- In3Pt2RhY3 [#189]: r²SCAN modulus of elasticity in shear 32.1 GPa, Young's modulus 87.5 GPa, Poisson's ratio (μ) 0.36, volumetric mass density 9.48 g/cm³, K 107 GPa, A^U 0.83
- Ca5CuZn4 [#123]: r²SCAN Ca 3d partial density of states at the Fermi level per eV per Ca atom 0.67, Cu 3d partial density of states at the Fermi level per eV per Cu atom 0.058, Zn 3d partial density of states at the Fermi level per eV per Zn atom 0.006